When Ti2SiGe3 in Pc is calculated with revTPSS, the N(E) within ~0.4 eV of E_F is 0.356 states/eV per atom.
We ran r2SCAN on Nb4CAs3 in P3m1, #156 and found that its N(E) within ~0.4 eV of E_F is 0.477 states/eV per atom.
When Bi3K4 in Cmcm, #63 is calculated with PBEsol, the N(E) within ~0.4 eV of E_F is 0.403 states/eV per atom.
We ran LDA on Si6C5Ge in Cm, #8 (-1.6% [001] uniaxial strain) and found that its N(E) within ~0.4 eV of E_F is 0.079 states/eV per atom.